Simulation summary

DFT (r2SCAN) predicts that ScAg₂Au₈ intermetallic in C2/m has an electric field gradient Vzz at Sc of 0.48 ×10²¹ V/m², a scandium electric field gradient (EFG) asymmetry parameter of 0.55, an absolute value of eQV_zz/h at the scandium nucleus of 2.54 MHz, a max. NQR freq. (Sc) of 0.528 MHz, an electric field gradient Vzz at Ag of -1.31 ×10²¹ V/m² and a silver electric field gradient (EFG) asymmetry parameter of 0.29.